DFT results

crystal, system, method, remark, shortest bond length Pt-C [Å], longest bond length Pt-C [Å], bond length Pt-Ta (to the surface) [Å], height above the adsorbate-free surface's top heavy atom [Å]
"bare cubic TaN(100), distorted", "Pt atom (bonded to 4 C, and to Ta of the surface) of intact adsorbed Pt(MeCp)Me3, coverage 0.65 per nm²", r²SCAN+rVV10, "the thin slab distorts; the surface is metastable, as it has a lower form; partly dissociated, with a bond stretched by over 18%", 2.03, 2.40, 2.65, 2.1